{"formula": "low-density a-InGaZnO4 (ρ = 5.24 g/cm³)", "case": "metal atom (of those within 4 Å) whose 1s level changes most at interstitial H (charge +1)", "xc": "r2SCAN", "remark": "such values missed their lab check; a learned potential made the glass; some sites include a lasting rearrangement of the glass", "arithmetic mean of the unsigned ⁶⁷Zn quadrupole couplings C_Q (eQV_zz/h) at 14 such zinc sites [MHz]": 32.5, "⁶⁷Zn NMR quadrupolar coupling magnitude abs(C_Q), lowest of 14 Zn sites [MHz]": 13.0, "maximum magnitude of the ⁶⁷Zn quadrupolar coupling constant C_Q over 14 sites where that atom is Zn [MHz]": 50.8, "variability (1 SD) in the magnitude of the ⁶⁷Zn QCC (C_Q) across 14 Zn-occupied sites [MHz]": 11.7, "size of the quadrupole coupling C_Q of ⁶⁷Zn (mean over the 4 sites where it's bonded to 3 O) [MHz]": 48.4, "size of the quadrupole coupling C_Q of ⁶⁷Zn (mean over the 10 sites where it's bonded to 4 O) [MHz]": 26.1}